DFT results

Formula & Space group & Case & Functional & Remark & Result & observed \\
\hline
Ba2Mg2ScBi4 & C2/m & (001) face, slab thickness = 14.4 Å & LDA & - & DOS within ~0.2 eV of EF 0.183 states/eV per atom & - \\
VNi7 & Fm-3m & - & PBEsol+DMFT & - & largest lasting magnetic moment of any d shell in the paramagnetic regime 0.343 μ_B; largest instantaneous d-shell magnetic moment 1.940 μ_B & - \\
Mg2SSe & I-42d & (110) face, slab thickness = 10.2 Å & r2SCAN & - & electron affinity 2.88 eV & - \\
InGa4Sb5 & Imm2 & (100) face, slab thickness = 4.4 Å & HSE06 & - & theoretical direct gap Eg,dir 1.785 eV & - \\
VNiGa & I4mm & - & r²SCAN+rVV10 & - & atomic volume 12.3 A^3/atom & - \\
Hg3Zn5SSe7 & Pm & S_i^0 center, 32-atom supercell, elemental reference states & HSE06 & doubtful: it includes the strain energy of another functional's geometry & E_form 1.73 eV & - \\
Y2HfN3 & P-3m1 & Ta_Hf center, 1/4 substitution & PBEsol & - & ΔE_sub 1.65 eV & - \\
SrMnNiGe2 & I-4m2 & neutral Mn vacancy, 25-atom cell & r2SCAN & - & mean outward NN displacement Δr around the defect -0.345 angstrom; maximum host-atom displacement Δr_max 0.369 angstrom & - \\
RuRh5Pd2 & I4/mmm & neutral Pd-on-Rh antisite (next to 4 Pd, 6 Rh and 2 Ru), 32-atom cell & r²SCAN+D3(BJ) & - & DOS within ~0.4 eV of EF 1.230 states/eV per atom & - \\
AgSO4 & P-1 & Va_O^0 center (site 4 of 4), 36-atom supercell, elemental reference states & r2SCAN & - & E_form 1.76 eV & - \\
orthorhombic SiSe2 & Ibam & - & r²SCANh & - & theoretical widest band gap in the vicinity of the Fermi level 2.667 eV; theoretical E_LUMO − E_HOMO 2.667 eV & SiSe2 (phase not stated): band gap = 2.4 eV \\
BaBi2Al2O7 & R32 & - & HISS & - & theoretical widest band gap in the vicinity of the Fermi level 5.124 eV; theoretical E_LUMO − E_HOMO 5.124 eV & - \\
B11 TiAu & - & Zn_Ti center, 1/16 substitution & r2SCAN & - & ΔE_sub 1.12 eV & - \\
SrNiH6 & R-3m & (11-20) face, slab thickness = 9.3 Å & BEEF-vdW & - & electron affinity 3.81 eV & - \\
orthorhombic Cu2ZnSiS4 & - & Bi_Si center, 1/4 substitution & PBEsol & doubtful: the moment doesn't fit the electron count, so bands are partly filled on this k-mesh & net spin magnetic moment per cell 0.856 μ_B; maximum site-projected spin moment 0.098 μ_B & - \\
DyNi4Cd & F-43m & La_Dy center, 1/4 substitution & PBEsol & not the ground state & net spin magnetic moment per cell 15.87 μ_B; maximum site-projected spin moment 4.834 μ_B & - \\
HfSnO4 & Cmmm & O_i^0 center, 48-atom supercell, elemental reference states & OFR2 & doubtful: it includes the strain energy of another functional's geometry & E_form 1.53 eV & - \\
Sc2CuGa2 & P4/mbm & - & r2SCAN & - & a-axis lattice constant 6.482 angstrom; c 4.223 angstrom & - \\
spinel Mg2VO4 & - & Ag_V center, 1/4 substitution & r2SCAN & doubtful & spin polarization near the Fermi level 5.05 %; net spin magnetic moment per cell 1.94 μ_B & - \\
Zr2HfMoC4 & P2/m & - & PBEsol & - & DOS within ~0.4 eV of EF 0.347 states/eV per atom & - \\
Hf4Ta2Al3C3 & C2/c & - & r2SCAN & - & DOS within ~0.4 eV of EF 0.312 states/eV per atom & - \\
cubic BaZrO3 & Pm-3m & Cr_Zr center, 1/8 substitution & PBEsol & - & ΔE_sub 5.39 eV & - \\
ZrTaAlC & P63mc & - & revTPSS & - & formation energy from the elements -0.70 eV/atom & - \\
TaW4S9Te & R3m & neutral F interstitial, 45-atom cell & HSE06 & doubtful: the cells may differ in a second way, such as a distortion that only some of them made, so their differences needn't come from the stated change & DOS within ~0.4 eV of EF 0.171 states/eV per atom & - \\